{"formula": "substrate-free Hf₀.₅Zr₀.₅O₂ film 6 cation layers thick, cut parallel to the (101) plane of the tetragonal P42/nmc crystal", "case": "indexed on a 3.6 × 3.6 × 5.2 Å cell, Hf and Zr in alternate planes, with 2 H2O taken up on each face, doped with 1 Sr for Hf and 1 O vacancy per 45 Å² cell, dopants in the outermost cation layer at the face with the higher vacuum level before doping", "xc": "LDA on r²SCAN+rVV10 geometries", "remark": "the same calculation in r2SCAN+rVV10 missed its lab check", "ΔE_seg from the slab center, negative if favorable [eV per Sr]": -1.202}
{"formula": "vacuum-separated ZrO₂ (111) slab containing 6 cation layers and constructed from the monoclinic structure (space group P21/c)", "case": "clean surfaces, 1 Sr substituting for Zr and 1 O vacancy per 49 Å² cell, dopants in the surface cation layer", "xc": "PBEsol on r²SCAN+rVV10 geometries", "remark": "the same calculation in r2SCAN+rVV10 missed its lab check", "ΔE_seg from the slab center, negative if favorable [eV per Sr]": -1.822}